{"formula": "fluorite CaF2", "case": "point defect Hf_Ca", "xc": "hybrid DFT (HSE06)", "nearest-neighbour distance d_NN of Hf (neighbour: F), charge +2 [Å]": 2.13, "Δr(Hf) from the lattice site, q = +2 [Å]": 0.00, "nearest-neighbour distance d_NN of Hf (neighbour: F), charge +1 [Å]": 2.23, "Δr(Hf) from the lattice site, q = +1 [Å]": 0.00, "nearest-neighbour distance d_NN of Hf (neighbour: F), charge 0 [Å]": 2.34, "Δr(Hf) from the lattice site, q = 0 [Å]": 0.00}